First-principles data

crystal	symmetry	functional	result
hexagonal Dy(OH)3	P63/m	r2SCAN+rVV10	electron density-of-states effective mass 0.57 mₑ; m*_DOS,h 1.38 mₑ; minimum energy separation to the next conduction band for states near the CBM 1.85 eV; electron effective mass in the lightest direction 0.55 mₑ; maximum directional electron effective mass 0.61 mₑ; energy of the lowest opposite-spin conduction state above the conduction band minimum 0.00 eV
Zr2PdZn11Ba12S28	Fmm2	r2SCAN, without spin-orbit coupling, at 300 K	electron density-of-states effective mass 2.73 mₑ; m*_DOS,h 5.91 mₑ